Computed values

When the reaction Ni(CO)4 → Ni(CO)3* + CO (neutral ligand's displacement) on β-phase Si$_3$N$_4$(0001) with surface group densities of 6.0 nm⁻² (NH$_2$) and 6.0 nm⁻² (NH) (cell cross-section 1.50 nm² parallel to the surface) is calculated with transition-state theory on rev-vdW-DF2//r2SCAN+rVV10 (remark: not checked against measurements), the log₁₀ of the rate of crossing the barrier from the gas, per free site, in s⁻¹, at p = 1 Torr and T = 100 °C is -7.9, the log₁₀ of the rate of crossing the barrier from the gas, per free site, in s⁻¹, at p = 1 Torr and T = 200 °C is -5.6, the log₁₀ of the rate of crossing the barrier from the gas, per free site, in s⁻¹, at p = 1 Torr and T = 300 °C is -4.0, the log₁₀ of the rate of crossing the barrier from the gas, per free site, in s⁻¹, at p = 1 Torr and T = 400 °C is -2.9, the log10 k$_{ads}$→TS (k in s⁻¹) at 100 °C is -0.3 and the log10 k$_{ads}$→TS (k in s⁻¹) at 200 °C is 2.8.
When the reaction H(g) + F* → HF(g) (abstraction by a radical) at a surface Ge atom on Ge(111) surface covered with adsorbed fluorine (cell cross-section 1.25 nm² parallel to the surface) is calculated with transition-state theory on r2SCAN+rVV10 (remark: this method missed its lab check on barriers), the log₁₀ of the rate of crossing the barrier from the gas, per free site, in s⁻¹, at p = 1 Torr and T = 300 °C is 3.6, the log₁₀ of the rate of crossing the barrier from the gas, per free site, in s⁻¹, at p = 1 Torr and T = 400 °C is 4.0 and the log₁₀ of the rate of crossing the barrier from the gas, per free site, in s⁻¹, at p = 1 Torr and T = 500 °C is 4.3.
We ran transition-state theory on HSE06-D3(BJ)//r2SCAN+rVV10 on the reaction O-SiH2(SiH3)* + O3 → O-SiH(SiH3)(OOOH)* (oxidant's insertion; following O-H* + Si3H8 → O-SiH2(SiH3)* + SiH4; the grafted Si is bonded to one O of the surface) on α-cristobalite SiO$_2$(101) with single silanols (one OH per surface Si) at 4.9 per nm² (cell cross-section 1.63 nm² parallel to the surface) (remark: not checked against measurements; one determinant describes ozone poorly) and found that its log₁₀ of the rate of crossing the barrier from the gas, per free site, in s⁻¹, at p = 1 Torr and T = 100 °C is 1.0, its log₁₀ of the rate of crossing the barrier from the gas, per free site, in s⁻¹, at p = 1 Torr and T = 200 °C is 1.2, its log₁₀ of the rate of crossing the barrier from the gas, per free site, in s⁻¹, at p = 1 Torr and T = 300 °C is 1.4, its log₁₀ of the rate of crossing the barrier from the gas, per free site, in s⁻¹, at p = 1 Torr and T = 400 °C is 1.5, its log10 k$_{ads}$→TS (k in s⁻¹) at 100 °C is 8.4 and its log10 k$_{ads}$→TS (k in s⁻¹) at 200 °C is 9.2.
When the reaction GeH3SiH3(g) + H* → SiH3* + GeH4(g) (exchange with a surface group; the molecule's Si atom gives one of its own H atoms to the leaving group, and takes the surface's) at a surface Ge atom next to Si on H-saturated Si(001)-(2×1) surface (calculated in a cell of 2.36 square nanometers) is calculated with transition-state theory on rev-vdW-DF2//r2SCAN+rVV10 (remark: not checked against measurements), the base-10 logarithm of the forward reaction rate (s⁻¹ per vacant site) for the gaseous reactant at 1 Torr and 400 °C is -8.4, the base-10 logarithm of the forward reaction rate (s⁻¹ per vacant site) for the gaseous reactant at 1 Torr and 600 °C is -5.8, the base-10 logarithm of the forward reaction rate (s⁻¹ per vacant site) for the gaseous reactant at 1 Torr and 800 °C is -4.1, the base-10 logarithm of the forward reaction rate (s⁻¹ per vacant site) for the gaseous reactant at 1 Torr and 1000 °C is -2.9, the log10 surface reaction rate constant (s⁻¹, from the adsorbed state, 400 °C) is 0.0 and the log10 surface reaction rate constant (s⁻¹, from the adsorbed state, 600 °C) is 3.0.